DFT results

Task: estimate the r2SCAN + SOC result for tetragonal Cs2PdI2Br4 [I4/mmm, no. 139] (remark: The undoped crystal's own electrons and holes change the coefficient by 10 μV/K or more up to 10¹⁹ per cm³ at 600 K and up to 10²⁰ at 900 K, and the second set's often at heavier doping and lower temperature too. Those values, of which some even have their sign reversed, hang on the gap, and on giving electrons and holes the same relaxation time. r2SCAN usually makes a gap too narrow. HSE06 gives these bands a gap of 1.02 eV).
Answer: undoped Seebeck coefficient (a, 300 K) 143 μV/K